Computed values

| Compound | Space group | Case | Method | Remark | Result | lab value |
|---|---|---|---|---|---|---|
| CaLa2Te3 | P-3m1 | - | vdW-DF-C09 | - | calculated band gap 0.00 eV | - |
| K2CaTe2 | Ibam | - | PBEsol | without LO-TO splitting | highest-frequency Γ mode without LO–TO splitting 248 cm-1 | - |
| VCr3Ru4 | Im-3m | - | PET-OMat-S (machine-learned potential) | - | bulk modulus B 178 GPa | - |
| ZrPtCoAl | F-43m | - | PBEsol | not the ground state | maximum atom-resolved spin moment 1.208 Bohr magnetons | - |
| PdSn | P63/mmc | fixed AuSn cell | r2SCAN | - | electronic DOS in a window of about ±0.2 eV centered on the Fermi energy 0.519 states/eV per atom; Fermi velocity averaged over the Fermi surface 8.092 10⁵ m/s; ħω_p (directional average) 6.964 eV; ab-plane unscreened plasma frequency 7.670 eV; ħω_p,c 5.276 eV; product of resistivity and electron mean free path, averaged over directions 9.790 10⁻¹⁶ Ω m² | - |
| TaNi | P4/nmm | - | AM05 | - | E_form -0.25 eV/atom | - |
| Zn2SnGe2O8 | C2/m | - | r2SCAN | - | E_form -1.70 eV/atom | - |
| ZrTaNb2 | Fm-3m | - | PET-OMAD-S (machine-learned potential) | without LO-TO splitting | highest-frequency Γ mode without LO–TO splitting 184 cm-1 | - |
| Rh3Ir | Pm-3m | under uniaxial strain of -3% in the [001] direction | optB88-vdW | - | V/N 14.0 Å³ per atom | - |
| Ba2Pt | R-3m | - | HSEsol | - | calculated band gap 0.00 eV | - |
| GeSi2N4 | Fd-3m | at a pressure of 7.5 GPa | PBEsol | - | lowest zone-centre optic mode frequency (negative when imaginary) 264.7 cm-1; mean κ_lat (T = 300 K) 110.1 W/(m·K); Tr(κL)/3 at 300 K with zero isotopic mass variance 122.4 W/(m·K) | - |
| SnSe2 | Fdd2 | - | PBEsol | - | lattice constant a 8.217 Å; length of lattice vector b 8.240 Å; c 10.74 Å; crystal density 5.056 g/cm³; mean nearest-neighbor separation 2.551 Å; mean Sn–neighbor distance (4 nearest neighbors) 2.551 Å | SnSe2 (trigonal, P-3m1): density = 6.01 g/cm³ |